single adatom of Co on Cu(100) with one quarter of its top-layer sites taken by Zn by r2SCAN+rVV10 (remark: the added element's arrangement is assumed) -> minimum adatom–Cu distance at the TS of the lowest-barrier hop 2.29 angstrom, adatom height at the transition state of the easiest hop, relative to the clean surface's outermost atom 1.81 angstrom, Bader charge at the saddle point for the most favorable hop 0.11 e, adatom spin moment magnitude (Hirshfeld) at the lowest-barrier hopping saddle point 2.17 μB